With HSE06, we obtain for the Ba-Au-Cu compound Ba₂AuCu₂ (R3̄m) (constrained to the Ba₂RhCu₂ lattice) a density of states within about 0.2 eV of the Fermi level of 0.562 states/eV per atom.
Calculations on GaGeSbSe₄ (R3m) (constrained to the ScGeSbSe₄ lattice) with r²SCAN+rVV10 yield a density of states within about 0.2 eV of the Fermi level of 0.101 states/eV per atom.
Calculations on lanthanum zirconium silicide (LaZrSi₃) (P6₃/mmc) with HSE06 yield a density of states within about 0.2 eV of the Fermi level of 0.194 states/eV per atom.
Calculations on titanium carbide (Ti₄C₅) (I4/m) with r2SCAN yield a density of states within about 0.2 eV of the Fermi level of 0.352 states/eV per atom.
With r2SCAN, we obtain for the Nb-Zn compound Nb₃Zn (Pm3̄m) (constrained to the Zr₃Zn lattice) a density of states within about 0.2 eV of the Fermi level of 1.509 states/eV per atom, a mean Fermi velocity of 2.795 10⁵ m/s, a Drude plasma energy (mean over directions) of 5.077 eV and a resistivity times mean free path, ρλ (mean over directions) of 7.100 10⁻¹⁶ Ω m².
With PBEsol, we obtain for HfNbCSi (Pmn2₁) a density of states within about 0.2 eV of the Fermi level of 0.507 states/eV per atom, a shear modulus (Hill average) of 80.48 GPa, a Young's modulus (Hill average) of 205.1 GPa, a Poisson's ratio (Hill average) of 0.274, a longitudinal speed of sound in a polycrystal of 5.428 km/s and a transverse speed of sound in a polycrystal of 3.028 km/s.
With N12-SX, we obtain for ordered ScSi₀.₅Ge₀.₅ (Amm2) ([010], [001] shear strain component = +1.12%) a density of states within about 0.2 eV of the Fermi level of 0.367 states/eV per atom and a mean Fermi velocity of 6.203 10⁵ m/s.
With optB88-vdW, we obtain for rhodium germanide (Rh₅Ge₃) (Cmmm) (constrained to the Rh₅Sn₃ lattice) a density of states within about 0.2 eV of the Fermi level of 0.530 states/eV per atom.
With OFR2, we obtain for the Mg-Ta-Au compound MgTaAu₂ (I4/mmm) (constrained to the MgTaIr₂ lattice) a density of states within about 0.2 eV of the Fermi level of 0.507 states/eV per atom and a mean Fermi velocity of 5.288 10⁵ m/s.
With r²SCAN+SOC, we obtain for the Ti-Cu-Al compound TiCuAl₄ (Cmmm) a density of states within about 0.2 eV of the Fermi level of 0.454 states/eV per atom.
Calculations on the Ta-In compound Ta₃In (P4/mmm) (biaxially strained by -2.4% in the (100) plane) with r2SCAN yield a density of states within about 0.2 eV of the Fermi level of 0.583 states/eV per atom, a mean Fermi velocity of 3.825 10⁵ m/s, an energy relative to the unstrained cell of 14.97 meV/atom and a mean in-plane stress, positive in tension of -5.252 GPa.
Calculations on the Zr-Pt-Zn compound ZrPtZn (P6̄2m) (constrained to the ZrPtAl lattice) with r2SCAN (remark: doubtful: it relaxed to a cell whose proportions differ from the given one's by over 8%) yield a density of states within about 0.2 eV of the Fermi level of 0.750 states/eV per atom.
With HSE06, we obtain for the Mg-Au-Cu compound Mg₄AuCu₃ (P4/mmm) a density of states within about 0.2 eV of the Fermi level of 0.248 states/eV per atom.
With HSE06, we obtain for titanium aluminum nitride (Ti₂AlN) (P6₃/mmc) a density of states within about 0.2 eV of the Fermi level of 0.357 states/eV per atom.
Calculations on strontium palladium arsenide (Sr₃PdAs₄) (Immm) (biaxially strained by +1.2% in the (001) plane) with r2SCAN yield a density of states within about 0.2 eV of the Fermi level of 0.226 states/eV per atom, an energy relative to the unstrained cell of 2.283 meV/atom and a mean in-plane stress, positive in tension of 1.111 GPa.
With HISS+SOC, we obtain for the W-Mo-Ru-Pt compound W₂Mo₂Ru₃Pt (Cmm2) a density of states within about 0.2 eV of the Fermi level of 0.707 states/eV per atom.
Calculations on strontium palladium arsenide (SrPdAs) (P6₃/mmc) with PBEsol yield a density of states within about 0.2 eV of the Fermi level of 0.712 states/eV per atom, a Drude plasma energy (mean over directions) of 4.632 eV, a Drude plasma energy (in the basal plane) of 5.585 eV, a Drude plasma energy (along c) of 1.408 eV, a resistivity times mean free path, ρλ (mean over directions) of 15.06 10⁻¹⁶ Ω m² and a resistivity times mean free path, ρλ (in the basal plane) of 11.12 10⁻¹⁶ Ω m².
Calculations on lanthanum scandium nitride (LaSc₂N) (R3̄m) (constrained to the YSc₂N lattice) with PBEsol yield a density of states within about 0.2 eV of the Fermi level of 1.130 states/eV per atom, a mean Fermi velocity of 2.664 10⁵ m/s, a Drude plasma energy (mean over directions) of 4.318 eV, a Drude plasma energy (in the basal plane) of 4.867 eV, a Drude plasma energy (along c) of 2.928 eV and a resistivity times mean free path, ρλ (mean over directions) of 10.00 10⁻¹⁶ Ω m².
With WC, we obtain for magnesium vanadium germanide (MgVGe) (P4/nmm) (pressurized to 6 GPa) a density of states within about 0.2 eV of the Fermi level of 0.509 states/eV per atom.
Calculations on titanium vanadium silicide (Ti₂VSi₃) (Amm2) (pressurized to 8 GPa) with mBEEF yield a density of states within about 0.2 eV of the Fermi level of 0.507 states/eV per atom.
Calculations on PbGe₂Si₅ (P3m1) with vdW-DF-cx yield a density of states within about 0.2 eV of the Fermi level of 0.227 states/eV per atom.
Calculations on platinum cobalt oxide (PtCoO₂) (R3̄m) with vdW-DF-cx (remark: doubtful: the average over energy may be far from the value at the Fermi level itself, and can even change the other way) yield a density of states within about 0.2 eV of the Fermi level of 0.209 states/eV per atom.
With r2SCAN, we obtain for ZnSbAs (P3m1) (constrained to the HgSbAs lattice) a density of states within about 0.2 eV of the Fermi level of 0.342 states/eV per atom and a mean Fermi velocity of 7.823 10⁵ m/s.
With WC, we obtain for B2 NiMn (+4.5% [111] uniaxial strain) a density of states within about 0.2 eV of the Fermi level of 0.780 states/eV per atom, a mean Fermi velocity of 3.279 10⁵ m/s, a spin polarisation near the Fermi level of -59.08 % and a largest spin moment on one atom of 3.511 μB.